When the reaction O-H* + Mo(NMe2)4 → O-Mo(NMe2)3* + HNMe2 (Mo(NMe2)4 = tetrakis(dimethylamido)molybdenum) on a-TiO2 with an OH site density of 4.1 sites/nm² (1.46 nm² supercell) is calculated with HSE06-D3(BJ)//r²SCAN+rVV10 (remark: r2SCAN+rVV10 missed its lab check on barriers; a lower path may exist; one patch of a glass that a learned potential made), the transition-state energy (relative to the separated reactants) is -1.56 eV. When the reaction HfI4 → HfI3* + I* on a-Ta2O5 with an OH site density of 4.7 sites/nm² (1.27 nm² supercell) is calculated with r²SCAN+rVV10 (remark: this method missed its lab check on barriers; a lower path may exist; one patch of a glass that a learned potential made; the saddle covers only part of the step; the slab has a lower form), the transition-state energy (relative to the separated reactants) is -1.74 eV. We ran optB88-vdW//r²SCAN+rVV10 on the reaction O-H* + HfCp2Cl2 → O-Hf(C5H5)2Cl* + HCl (HfCp2Cl2 = dichlorobis(cyclopentadienyl)hafnium) at a full inhibitor layer of bis(dimethylamino)dimethylsilane (bound by SiMe2(NMe2)2 + H* → SiC4H12N* + C2H7N; 1.7 per nm²), less one molecule per cell, on a-HfO2 with an OH site density of 6.7 sites/nm² (1.19 nm² supercell) (remark: not checked against measurements; from a constrained structure, not a true saddle; one patch of a glass that a learned potential made) and found that its transition-state energy (relative to the separated reactants) is -0.05 eV, its activation barrier (from the adsorbed state) is 1.51 eV and its shift of the transition-state energy by the inhibitor (inhibited less uninhibited surface, each at its best site) is 0.63 eV. When the reaction Ti-O + H2O → Ti-OH + H-O of one molecule with one Ti-O bond in amorphous phase of SrTiO3 (local geometry of one site picked for a low-energy final state: 1.96 Å bond from the attacked Ti (5 O ligands) to the leaving O (bound to 2 Ti and 1 Sr, angles to the bond 103° and 121°)) is calculated with PBE0-D3(BJ) on r²SCAN+rVV10 geometries (remark: barely checked against measurements; a learned potential made the glass; other bonds change too; probably about 0.2 eV too low, to judge by coupled cluster on molecules; the search is unsure in glasses with a metal; the attacked bond doesn't fully break), the transition-state energy (relative to the free gas and the empty glass) is 0.45 eV and the activation barrier (from the molecule's lowest state beside the bond) is 0.47 eV. When the reaction Mo(MeCp)(CO)2(NO) → Mo(MeCp)(CO)(NO)* + CO (Mo(MeCp)(CO)2(NO) = dicarbonyl(methylcyclopentadienyl)(nitrosyl)molybdenum) at a full inhibitor layer of acetylacetone (enol) (bound by Hacac + OH* → C5H7O2* + H2O; 3.6 per nm²), less one molecule per cell, on amorphous Al2O3 with 7.2 OH per nm² (1.11 nm² cell) is calculated with optB88-vdW//r²SCAN+rVV10 (remark: not checked against measurements; one patch of a glass that a learned potential made; the slab has a lower form), the transition-state energy (relative to the separated reactants) is 1.20 eV, the activation barrier (from the adsorbed state) is 2.06 eV, the shift of the transition-state energy by the inhibitor (inhibited less uninhibited surface, each at its best site) is 1.16 eV, the reaction energy (from the separated reactants to the adsorbed products) is 1.05 eV and the reaction energy (from the separated reactants to the separated products) is 1.22 eV. We ran optB88-vdW//r²SCAN+rVV10 on the reaction MoO2Cl2 → MoO2Cl* + Cl* at a full inhibitor layer of acetylacetone (enol) (bound by Hacac → C5H7O2* + ½ H2; 3.4 per nm²), less one molecule per cell, on clean (100) surface of TiN (1.78 nm² supercell) (remark: not checked against measurements; its electronic state is in doubt; the top may be a constrained point on the way into the layer) and found that its transition-state energy (relative to the separated reactants) is -0.91 eV and its shift of the transition-state energy by the inhibitor (inhibited less uninhibited surface, each at its best site) is 2.57 eV. When the reaction Si-H + NH3 → Si-NH2 + H2 of one molecule with one Si-H bond in amorphous silicon nitride with 20 at.% incorporated H (SiN:H, simulated as Si44N62H26) (scissile bond 1.49 Å, one site picked for low product energy, Si reaction center bound to 1 H and 3 N, departing H bound to 1 Si) is calculated with rev-vdW-DF2 on r²SCAN+rVV10 geometries (remark: barely checked against measurements; the glass is a bond-switching model; probably about 0.2 eV too low, to judge by coupled cluster on molecules), the transition-state energy (relative to the free gas and the empty glass) is 1.94 eV and the activation barrier (from the molecule's lowest state beside the bond) is 2.62 eV. When the reaction Si-H* + Ru(tmm)(CO)3 → Si-Ru(CO)3(tmm·H)* (Ru(tmm)(CO)3 = tricarbonyl(trimethylenemethane)ruthenium) at a full inhibitor layer of butylphosphonic acid (bound by BuPO3H2 + H* → PC4H10O3* + H2; 5.1 per nm²), less one molecule per cell, on H-passivated Si(100)-2×1 with each dimer atom bonded to one H (1.18 nm² supercell) is calculated with optB88-vdW//r²SCAN+rVV10 (remark: not checked against measurements; a surface atom is drawn up, over an unknown barrier; from a constrained structure, not a true saddle; other bonds change too), the transition-state energy (relative to the separated reactants) is 4.91 eV, the activation barrier (from the adsorbed state) is 5.70 eV and the shift of the transition-state energy by the inhibitor (inhibited less uninhibited surface, each at its best site) is 3.83 eV.